SrAlO(BO3) (Pccn) was studied in r2SCAN, where its volumetric mass density equals 3.42 g cm⁻³, its decomposition energy ΔEd (compound minus competing phases) equals 69 meV/atom and its cohesive energy Ec equals 6.34 eV atom⁻¹.
trigonal Sc2O2Se (P-3m1) was studied in an optimally tuned hybrid (PBE-based, with a spin-orbit correction), where its theoretical direct–fundamental bandgap difference (optimally tuned hybrid functional) equals 0.78 eV.
Within r2SCAN, a (20-21)-oriented surface of hexagonal IrLa2Si3 (P6/mmm) is found to have a surface energy γ of 1.20 J m-2.
Within r2SCAN+rVV10, tetragonal Bi2Ca4Se (I-42d) is found to have a total magnetic moment per atom of 0.00 μB/atom.
A (001)-oriented surface of tetragonal Ir2NaAs2 (I4/mmm) (another cut of the same face) was studied in r2SCAN, where its surface energy γ equals 0.33 J m-2.
Within PBEsol, Si: the Si(001) surface with 2 Cl and 1 Si added, structure 87a110 is found to have an energy difference ΔE with respect to the starting configuration of -0.32 eV.
Within r2SCAN, orthorhombic ZnLi2Cl4 (Cmmm) is found to have a hole self-trapping energy of 0.82 eV and a separation between the STH level and the top of the valence band of 2.36 eV.
Pb2MgUO6 (P21/c) was studied in r2SCAN, where its V/N equals 14.1 Å^3/atom.
Within HSE06, ZnIr2S4 (Fd-3m) is found to have a theoretical smallest direct gap of 2.13 eV.
A (111)-oriented surface of cubic Ir3W (Pm-3m) was studied in PBE, where its E_vac − EF equals 5.34 eV.
Within r2SCAN, hexagonal Pd3La (P6_3/mmc) is found to have a formation energy from the elements of -0.78 eV atom⁻¹.
Within PBE, CaC2-type LuC2 is found to have a total magnetic moment per atom of 0.00 μB/atom.
The (101) surface of Cu2CdI4 (I-42m) was studied in HSE06, with the vacuum from r2SCAN+rVV10, where its HSE06-calculated ionization energy (IE) equals 6.06 eV and its HSE06 electron affinity of the most stable surface equals 3.37 eV.
A (210)-oriented surface of orthorhombic RuNbP (Pnma) was studied in RPBE, where its Ead of N using RPBE equals -0.58 eV.
Within r2SCAN, YRh2Sb (Fm-3m) is found to have a total magnetic moment per atom of 0.00 μB/atom.
Within r2SCAN, tetragonal Co2Pr2B2Br (I4/mmm) is found to have a volumetric mass density of 6.93 g cm⁻³, a decomposition energy ΔEd (compound minus competing phases) of 23 meV/atom and a DOS at the Fermi level of 0.48 per eV per atom.